DFT results

[DFT-PBEsol] Ta2TiC3 (P-3m1), (10-10) surface, 8.1 Å film: ⟨d_NN⟩ = 2.056 Å, film thickness t from the outermost nuclear positions = 6.833 Å, minimum interatomic distance = 2.006 Å
[DFT-PBE] CuLaOS(11-20) (P-6m2), 4.0-Å-thick slab: ⟨d_NN⟩ = 2.168 Å, film thickness t from the outermost nuclear positions = 2.704 Å, minimum interatomic distance = 2.136 Å